| Formula | Space group | Theory | Energy of mixing from KSn2Se4 and KSn2S4 in the Cm structure [meV/atom] |
|---|---|---|---|
| K2Sn4Se5S3 | P1 | DFT (PBEsol) | 1.777 |